Calculated properties

[LAK on r2SCAN geometries] amorphous ternary oxide containing indium and gallium in a mole ratio of 1 to 2, O atom (bonded to 2 In and 2 Ga; 3.29 Å from the defect) at interstitial H (charge -1; as a hydroxyl; nearest metals Ga at 2.4 Å, In at 2.6 Å, Ga at 2.7 Å, Ga at 2.8 Å and Ga at 3.1 Å) (remark: such values missed their lab check; a learned potential made the glass; metals trap two of the electrons, and in HSE06 such forms are almost never as stable as charge +1; includes a lasting rearrangement of the glass): C_Q(¹⁷O) = -3.33 MHz
[LAK on r2SCAN geometries] amorphous ternary oxide containing indium and gallium in a mole ratio of 2 to 1, O atom (bonded to 1 In and 2 Ga; 3.03 Å from the defect) at an O vacancy (charge +2; the missing O was bonded to 2 In and 1 Ga; nearest metals Ga at 2.0 Å, In at 2.3 Å, In at 2.6 Å, Ga at 2.9 Å and Ga at 3.7 Å) (remark: such values missed their lab check; a learned potential made the glass): C_Q(¹⁷O) = 4.74 MHz
[HSE06 ΔSCF on r2SCAN+rVV10 geometries] amorphous HfO2 with 6.7 OH groups/nm², C atom (in C6H16HfN2; bonded to 3 H and C; one of 2 alike) of the adsorbed product of the step O-H* + O-Hf(NEtMe)3* → (O)2Hf(NEtMe)2* + HNEtMe (earlier: Hf(NEtMe)4 binds at O-H and loses NEtMe as HNEtMe), coverage 0.84 × 10¹⁴ cm⁻² (remark: not checked against measurements; one small patch, and a learned potential made the glass; the product may have lower forms): C 1s photoelectron peak shift on the binding-energy scale, taking C bonded to 3 H and one C in vapor-phase TEMAH as zero = -0.83 eV
[G0W0@ωB97X-D3(BJ)//ωB97X-D3(BJ)] gaseous SeBr3, name: selenium tribromide (remark: not checked against measurements): ionisation energy of occupied level 7, counted from the highest, degenerate levels grouped = 11.9 eV, ionisation energy of occupied level 8, counted from the highest, degenerate levels grouped = 12.9 eV, ionisation energy of occupied level 9, counted from the highest, degenerate levels grouped = 13.5 eV, ionisation energy of occupied level 10, counted from the highest, degenerate levels grouped = 14.2 eV, ionisation energy of occupied level 11, counted from the highest, degenerate levels grouped = 14.5 eV, ionisation energy of occupied level 12, counted from the highest, degenerate levels grouped = 21.3 eV
[ωB97M-V/C-PCM//B3LYP-D4] aqueous cleavage of the Si-Si bond of SiF-Si at a corner of a ten-atom cage cut from silicon and capped with H, as on a (111) face (a cluster model of silicon) by water (helped by H3PO4), with 3 extra explicit water molecules and 1 M etchant, via an associative route (remark: this method missed its lab check; the change with temperature is unreliable): lg(k/s⁻¹) per bond from Eyring theory at 80 °C and c(etchant) = 1 mol/L = -5.2, lg(k/s⁻¹) per bond from Eyring theory at 160 °C and c(etchant) = 1 mol/L = -3.9
[DD-PBE0 on HSE06 geometries] cassiterite (SnO2), substitutional zinc impurity at the tin site, charge +2, spin 2, about C2v symmetry, nucleus: Sn with 6 O at 2.06 to 2.10 Å, 4.24 Å from the atom with the most spin, mean of 4 alike (remark: a lower, rearranged state exists; the isotropic part lacks core polarization): a_iso(¹¹⁹Sn) = 5.80 MHz, axial component b of the tin-119 hyperfine tensor (A∥ = A_iso + 2b) = -0.31 MHz
[r2SCAN+rVV10] polar orthorhombic (Pca21) ZrO2, (101) film at -1% biaxial strain, uniform polarization reversal through the tetragonal structure (remark: not checked against measurements): energy barrier for polarization reversal = 46.3 meV per formula unit, half the switched polarization along c = 56.2 μC/cm2, OOP spontaneous polarization = 40.9 μC/cm2
[r2SCAN ΔSCF on r2SCAN+rVV10 geometries] bare, unpassivated (001) surface of the C54 polymorph of TiSi2, surface Ti atom (bonded to 7 Si, and to O and C of the adsorbate; level with the adsorbate-free surface's top heavy atom) beside intact adsorbed COS, coverage 0.64 × 10¹⁴ cm⁻² (remark: its lab check passed, but had no case like this; the thin slab distorts; the surface is metastable, as it has a lower form; partly dissociated, with a bond stretched by over 18%; its calibration, in a metal, may not carry over): Ti 2p3/2 binding energy (referenced to the Fermi level, calibrated to one measured line) = 454.01 eV